First-principles data

[DFT (LDA)] Pb2CGe (P-4m2): DOS near E_F (about ±0.2 eV) = 0.242 states/eV per atom
[HSEsol] In2N (R-3m), lattice fixed to that of Sc2N: DOS near E_F (about ±0.2 eV) = 0.228 states/eV per atom
[DFT-PBEsol] MgRuCuSi (F-43m): DOS near E_F (about ±0.2 eV) = 0.435 states/eV per atom, mean Fermi velocity ⟨v_F⟩ = 6.362 10⁵ m/s, modulus of rigidity (Hill average) = 39.28 GPa, Young's modulus (Voigt–Reuss–Hill average) = 109.1 GPa, C11 = 185.0 GPa, C12 = 151.5 GPa
[MS0] Pt5Pd (Cmmm), +3% shear strain between [001] and [100]: DOS near E_F (about ±0.2 eV) = 1.611 states/eV per atom, strain energy per atom = 2.907 meV/atom, shear stress σ_s = 2.253 GPa